First-principles data

HSE06 run on m-HfO2, Br substitutional on O (BrO), 4e Wyckoff site with mixed coordination by hafnium (3) and oxygen (1), ⟨d⟩ = 2.19 Å over all neighbours (remark: this method missed its lab check on levels) finished: zero-phonon energy for hole capture at a centre of charge 0 = 5.20 eV, reorganisation energy λ for hole capture by a centre of charge 0 = 0.87 eV, ⟨ħω⟩ (h⁺ capture, initial q = 0) = 64 meV, lower limit of the Huang-Rhys parameter for hole capture at q = 0 = 13.6, classical barrier for nonradiative hole capture in charge state 0 = 5.43 eV, PL peak position for radiative hole capture by the 0 charge state = 4.34 eV
DD-RSH-CAM run on molybdenite (MoS2) (space group P63/mmc, #194), Fe substitutional on Mo (FeMo) (remark: this method missed its lab check on levels) finished: ZPL (e⁻ capture at q = 0) = 0.98 eV, Franck–Condon shift for electron capture at charge 0 = 0.03 eV, peak emission energy Eem for electron capture at charge 0 (if radiative) = 0.95 eV, emission FWHM at 300 K for electron capture in charge state 0 = 0.09 eV
HSE06 run on alpha-Si3N4, Mn substitutional on Si (MnSi), Wyckoff position 6c, coordinated by 4 N at an average distance of 1.74 Å (remark: this method missed its lab check on levels) finished: zero-phonon energy for hole capture at a centre of charge -2 = 3.31 eV, reorganisation energy λ for hole capture by a centre of charge -2 = 0.86 eV, ⟨ħω⟩ (h⁺ capture, initial q = -2) = 95 meV, lower limit of the Huang-Rhys parameter for hole capture at q = -2 = 9.0, classical barrier for nonradiative hole capture in charge state -2 = 1.75 eV, PL peak position for radiative hole capture by the -2 charge state = 2.45 eV
DD-RSH-CAM run on CuAu-ordered Ga0.5Al0.5As, Cu substitutional on Ga (CuGa), chemically ordered alloy (remark: may be too deep; this method missed its lab check on levels) finished: zero-phonon energy for hole capture at a centre of charge -2 = 1.10 eV, reorganisation energy λ for hole capture by a centre of charge -2 = 0.16 eV, ⟨ħω⟩ (h⁺ capture, initial q = -2) = 28 meV, lower limit of the Huang-Rhys parameter for hole capture at q = -2 = 5.4, classical barrier for nonradiative hole capture in charge state -2 = 1.45 eV, PL peak position for radiative hole capture by the -2 charge state = 0.95 eV
DD-RSH-CAM run on zinc-blende GeSi (space group F-43m), Er on Ge's site (remark: not converged with the cell's size; a charge may not be stable; this method missed its lab check on levels) finished: ZPL (e⁻ capture at q = 0) = 0.77 eV, Franck–Condon shift for electron capture at charge 0 = 0.26 eV, ⟨ħω⟩ (e⁻ capture, initial q = 0) = 22 meV, S (Huang–Rhys, lower bound) for e⁻ capture at q = 0 = 11.9, classical energy barrier to non-radiative electron capture by the defect in charge state 0 = 0.24 eV, peak emission energy Eem for electron capture at charge 0 (if radiative) = 0.51 eV
HSE06 run on cuprite (Cu2O), Pd substitutional on Cu (PdCu) finished: zero-phonon energy for hole capture at a centre of charge -1 = 1.26 eV, reorganisation energy λ for hole capture by a centre of charge -1 = 0.07 eV, PL peak position for radiative hole capture by the -1 charge state = 1.19 eV, free-to-bound emission linewidth at 300 K (hole capture in charge state -1) = 0.14 eV
HSE06 run on cubic Y2O3 (space group Ia-3, #206), B substitutional on Y (BY), Wyckoff 8a site, 6-fold coordinated by O, mean neighbour distance 2.28 Å finished: ZPL (e⁻ capture at q = +1) = 4.65 eV, Franck–Condon shift for electron capture at charge +1 = 1.29 eV, ⟨ħω⟩ (e⁻ capture, initial q = +1) = 48 meV, S (Huang–Rhys, lower bound) for e⁻ capture at q = +1 = 26.7, classical energy barrier to non-radiative electron capture by the defect in charge state +1 = 2.19 eV, peak emission energy Eem for electron capture at charge +1 (if radiative) = 3.36 eV
DD-RSH-CAM run on aluminum antimonide AlSb (space group F-43m, #216), Ta at an interstitial site (Ta_{i}) (remark: a lower state may be missing; this method missed its lab check on levels) finished: zero-phonon energy for hole capture at a centre of charge 0 = 1.05 eV, reorganisation energy λ for hole capture by a centre of charge 0 = 0.13 eV, ⟨ħω⟩ (h⁺ capture, initial q = 0) = 32 meV, lower limit of the Huang-Rhys parameter for hole capture at q = 0 = 4.2, classical barrier for nonradiative hole capture in charge state 0 = 1.58 eV, PL peak position for radiative hole capture by the 0 charge state = 0.92 eV
r2SCAN with HSE06 band edges run on B-Nb2O5 (space group C2/c), Ru on Nb's site finished: ZPL (e⁻ capture at q = +1) = 2.54 eV, Franck–Condon shift for electron capture at charge +1 = 0.63 eV, ⟨ħω⟩ (e⁻ capture, initial q = +1) = 83 meV, S (Huang–Rhys, lower bound) for e⁻ capture at q = +1 = 7.7, classical energy barrier to non-radiative electron capture by the defect in charge state +1 = 1.44 eV, emission FWHM at 300 K for electron capture in charge state +1 = 0.56 eV
DD-RSH-CAM run on α-AlF3 (space group R-3c), Mg on Al's site (remark: a lower state may be missing; this method missed its lab check on levels) finished: ZPL (e⁻ capture at q = 0) = 10.92 eV, Franck–Condon shift for electron capture at charge 0 = 2.71 eV, ⟨ħω⟩ (e⁻ capture, initial q = 0) = 55 meV, S (Huang–Rhys, lower bound) for e⁻ capture at q = 0 = 49.7, classical energy barrier to non-radiative electron capture by the defect in charge state 0 = 6.21 eV, peak emission energy Eem for electron capture at charge 0 (if radiative) = 8.20 eV
r2SCAN with HSE06 band edges run on ferroelectric orthorhombic ZrO2, F at an interstitial site (F_{i}) (remark: a lower state may be missing) finished: ZPL (e⁻ capture at q = 0) = 4.14 eV, Franck–Condon shift for electron capture at charge 0 = 1.59 eV, ⟨ħω⟩ (e⁻ capture, initial q = 0) = 61 meV, classical energy barrier to non-radiative electron capture by the defect in charge state 0 = 1.03 eV, emission FWHM at 300 K for electron capture in charge state 0 = 0.81 eV
DD-RSH-CAM run on zinc indium gallium oxide ZnInGaO4 (space group R3m, #160), Rh substitutional on Zn (RhZn) finished: ZPL (e⁻ capture at q = +2) = 2.56 eV, Franck–Condon shift for electron capture at charge +2 = 1.30 eV, ⟨ħω⟩ (e⁻ capture, initial q = +2) = 76 meV, S (Huang–Rhys, lower bound) for e⁻ capture at q = +2 = 17.1, classical energy barrier to non-radiative electron capture by the defect in charge state +2 = 0.30 eV, peak emission energy Eem for electron capture at charge +2 (if radiative) = 1.26 eV
HSE06 run on cubic Sc2O3, C substitutional on O (CO) (remark: a charge may not be stable) finished: ZPL (e⁻ capture at q = +3) = 2.92 eV, Franck–Condon shift for electron capture at charge +3 = 1.99 eV, peak emission energy Eem for electron capture at charge +3 (if radiative) = 0.93 eV, emission FWHM at 300 K for electron capture in charge state +3 = 0.81 eV
HSE06 run on ordered Hf0.5Zr0.5O2 (space group Cmmm, #65), Ta substitutional on Hf (TaHf) (remark: this method missed its lab check on levels) finished: zero-phonon energy for hole capture at a centre of charge 0 = 4.52 eV, reorganisation energy λ for hole capture by a centre of charge 0 = 1.09 eV, ⟨ħω⟩ (h⁺ capture, initial q = 0) = 80 meV, lower limit of the Huang-Rhys parameter for hole capture at q = 0 = 13.7, classical barrier for nonradiative hole capture in charge state 0 = 2.70 eV, PL peak position for radiative hole capture by the 0 charge state = 3.43 eV
DD-RSH-CAM run on zincblende ZnSe, C at an interstitial site (C_{i}) (remark: a lower state may be missing; this method missed its lab check on levels) finished: ZPL (e⁻ capture at q = +1) = 1.82 eV, Franck–Condon shift for electron capture at charge +1 = 0.61 eV, ⟨ħω⟩ (e⁻ capture, initial q = +1) = 49 meV, classical energy barrier to non-radiative electron capture by the defect in charge state +1 = 0.59 eV, peak emission energy Eem for electron capture at charge +1 (if radiative) = 1.21 eV, emission FWHM at 300 K for electron capture in charge state +1 = 0.47 eV
r2SCAN+rVV10 with HSE06 band edges run on rhombohedral Bi2Te3, Ga substitutional on Bi (GaBi) (remark: this method missed its lab check on levels) finished: zero-phonon energy for hole capture at a centre of charge -2 = 0.68 eV, reorganisation energy λ for hole capture by a centre of charge -2 = 0.15 eV, ⟨ħω⟩ (h⁺ capture, initial q = -2) = 11 meV, lower limit of the Huang-Rhys parameter for hole capture at q = -2 = 13.8, classical barrier for nonradiative hole capture in charge state -2 = 0.46 eV, free-to-bound emission linewidth at 300 K (hole capture in charge state -2) = 0.21 eV
r2SCAN with HSE06 band edges run on ferroelectric LiTaO3 (space group R3c, #161), Ru substitutional on Li (RuLi) finished: ZPL (e⁻ capture at q = +3) = 2.85 eV, Franck–Condon shift for electron capture at charge +3 = 0.83 eV, ⟨ħω⟩ (e⁻ capture, initial q = +3) = 72 meV, S (Huang–Rhys, lower bound) for e⁻ capture at q = +3 = 11.5, classical energy barrier to non-radiative electron capture by the defect in charge state +3 = 1.24 eV, emission FWHM at 300 K for electron capture in charge state +3 = 0.61 eV
DD-RSH-CAM run on MgO (space group Fm-3m), Cr on Mg's site (remark: this method missed its lab check on levels) finished: zero-phonon energy for hole capture at a centre of charge 0 = 5.56 eV, reorganisation energy λ for hole capture by a centre of charge 0 = 1.78 eV, ⟨ħω⟩ (h⁺ capture, initial q = 0) = 72 meV, lower limit of the Huang-Rhys parameter for hole capture at q = 0 = 24.8, classical barrier for nonradiative hole capture in charge state 0 = 2.01 eV, PL peak position for radiative hole capture by the 0 charge state = 3.78 eV
DD-RSH-CAM run on zinc-blende AlAs (space group F-43m), interstitial Ti (remark: a lower state may be missing; this method missed its lab check on levels) finished: ZPL (e⁻ capture at q = +2) = 1.30 eV, Franck–Condon shift for electron capture at charge +2 = 0.16 eV, ⟨ħω⟩ (e⁻ capture, initial q = +2) = 41 meV, S (Huang–Rhys, lower bound) for e⁻ capture at q = +2 = 3.9, classical energy barrier to non-radiative electron capture by the defect in charge state +2 = 2.03 eV, peak emission energy Eem for electron capture at charge +2 (if radiative) = 1.14 eV
r2SCAN with HSE06 band edges + a polaron self-interaction correction run on bixbyite In2O3, F at an interstitial site (F_{i}) (remark: a lower state may be missing) finished: ZPL (e⁻ capture at q = 0) = 1.49 eV, Franck–Condon shift for electron capture at charge 0 = 1.32 eV, ⟨ħω⟩ (e⁻ capture, initial q = 0) = 40 meV, S (Huang–Rhys, lower bound) for e⁻ capture at q = 0 = 32.7, classical energy barrier to non-radiative electron capture by the defect in charge state 0 = 0.01 eV
HSE06 run on fluorite CaF2, N substitutional on F (NF) finished: zero-phonon energy for hole capture at a centre of charge -1 = 5.73 eV, reorganisation energy λ for hole capture by a centre of charge -1 = 1.70 eV, ⟨ħω⟩ (h⁺ capture, initial q = -1) = 44 meV, lower limit of the Huang-Rhys parameter for hole capture at q = -1 = 38.5, classical barrier for nonradiative hole capture in charge state -1 = 2.38 eV, PL peak position for radiative hole capture by the -1 charge state = 4.03 eV
r2SCAN+rVV10 with HSE06 band edges run on 2H-WSe2, I substitutional on Se (ISe) (remark: this method missed its lab check on levels) finished: zero-phonon energy for hole capture at a centre of charge 0 = 1.20 eV, reorganisation energy λ for hole capture by a centre of charge 0 = 0.04 eV, free-to-bound emission linewidth at 300 K (hole capture in charge state 0) = 0.10 eV
DD-RSH-CAM run on 4H-SiC, Cu substitutional on Si (CuSi), Wyckoff 2b site, 4-fold coordinated by C, mean neighbour distance 1.89 Å (remark: this method missed its lab check on levels) finished: zero-phonon energy for hole capture at a centre of charge -2 = 1.69 eV, reorganisation energy λ for hole capture by a centre of charge -2 = 0.35 eV, ⟨ħω⟩ (h⁺ capture, initial q = -2) = 76 meV, lower limit of the Huang-Rhys parameter for hole capture at q = -2 = 4.7, classical barrier for nonradiative hole capture in charge state -2 = 1.26 eV, PL peak position for radiative hole capture by the -2 charge state = 1.34 eV
r2SCAN with HSE06 band edges run on zincblende GaP, Co substitutional on Ga (CoGa) (remark: this method missed its lab check on levels) finished: zero-phonon energy for hole capture at a centre of charge -2 = 1.93 eV, reorganisation energy λ for hole capture by a centre of charge -2 = 0.22 eV, ⟨ħω⟩ (h⁺ capture, initial q = -2) = 28 meV, lower limit of the Huang-Rhys parameter for hole capture at q = -2 = 7.8, classical barrier for nonradiative hole capture in charge state -2 = 3.42 eV, free-to-bound emission linewidth at 300 K (hole capture in charge state -2) = 0.26 eV
DD-RSH-CAM run on diamond-cubic Ge (space group Fd-3m, #227), substitutional Ba (BaGe) (remark: an unsure finite-size correction; not converged with the cell's size; a charge may not be stable; this method missed its lab check on levels) finished: ZPL (e⁻ capture at q = 0) = 0.43 eV
HSE06 run on C (space group Fd-3m, #227), Ag at an interstitial site (Ag_{i}) (remark: a lower state may be missing; not converged with the cell's size; this method missed its lab check on levels) finished: ZPL (e⁻ capture at q = +1) = 3.13 eV, Franck–Condon shift for electron capture at charge +1 = 0.73 eV, ⟨ħω⟩ (e⁻ capture, initial q = +1) = 58 meV, S (Huang–Rhys, lower bound) for e⁻ capture at q = +1 = 12.5, classical energy barrier to non-radiative electron capture by the defect in charge state +1 = 1.97 eV, peak emission energy Eem for electron capture at charge +1 (if radiative) = 2.40 eV
r2SCAN with HSE06 band edges run on sinoite (Si2ON2), Pd at an interstitial site (Pd_{i}) (remark: a lower state may be missing) finished: ZPL (e⁻ capture at q = +1) = 4.07 eV, Franck–Condon shift for electron capture at charge +1 = 1.18 eV, ⟨ħω⟩ (e⁻ capture, initial q = +1) = 67 meV, classical energy barrier to non-radiative electron capture by the defect in charge state +1 = 1.76 eV, emission FWHM at 300 K for electron capture in charge state +1 = 0.71 eV
HSE06 run on wurtzite CdSe, Sn substitutional on Cd (SnCd) (remark: a charge may not be stable) finished: zero-phonon energy for hole capture at a centre of charge +1 = 1.03 eV, reorganisation energy λ for hole capture by a centre of charge +1 = 0.48 eV, ⟨ħω⟩ (h⁺ capture, initial q = +1) = 20 meV, lower limit of the Huang-Rhys parameter for hole capture at q = +1 = 23.4, classical barrier for nonradiative hole capture in charge state +1 = 0.16 eV, PL peak position for radiative hole capture by the +1 charge state = 0.55 eV
HSE06 run on Al7BN8 (space group Cm, #8), H substitutional on N (HN), ordered alloy structure, 2a position with a local environment of 1 B and 3 Al, site–neighbour distances averaging 1.83 Å (remark: a charge may not be stable; the carriers may be the host's own) finished: zero-phonon energy for hole capture at a centre of charge -1 = 4.60 eV, reorganisation energy λ for hole capture by a centre of charge -1 = 0.80 eV, ⟨ħω⟩ (h⁺ capture, initial q = -1) = 85 meV, lower limit of the Huang-Rhys parameter for hole capture at q = -1 = 9.3, classical barrier for nonradiative hole capture in charge state -1 = 4.53 eV, PL peak position for radiative hole capture by the -1 charge state = 3.80 eV
r2SCAN with HSE06 band edges run on c-BP, F substitutional on P (FP) finished: ZPL (e⁻ capture at q = +1) = 1.12 eV, Franck–Condon shift for electron capture at charge +1 = 0.08 eV, emission FWHM at 300 K for electron capture in charge state +1 = 0.15 eV
HSE06 run on anatase TiO2, Pt at an interstitial site (Pt_{i}) (remark: a lower state may be missing; an unsure finite-size correction; the carriers may be the host's own; a charge may not be stable; this method missed its lab check on levels) finished: ZPL (e⁻ capture at q = +5) = 3.36 eV, Franck–Condon shift for electron capture at charge +5 = 0.83 eV, ⟨ħω⟩ (e⁻ capture, initial q = +5) = 80 meV, S (Huang–Rhys, lower bound) for e⁻ capture at q = +5 = 10.4, classical energy barrier to non-radiative electron capture by the defect in charge state +5 = 1.92 eV, peak emission energy Eem for electron capture at charge +5 (if radiative) = 2.53 eV
DD-RSH-CAM run on h-BN (space group P63/mmc), Rh on B's site finished: zero-phonon energy for hole capture at a centre of charge -1 = 4.45 eV, reorganisation energy λ for hole capture by a centre of charge -1 = 0.68 eV, ⟨ħω⟩ (h⁺ capture, initial q = -1) = 103 meV, lower limit of the Huang-Rhys parameter for hole capture at q = -1 = 6.6, classical barrier for nonradiative hole capture in charge state -1 = 5.20 eV, PL peak position for radiative hole capture by the -1 charge state = 3.77 eV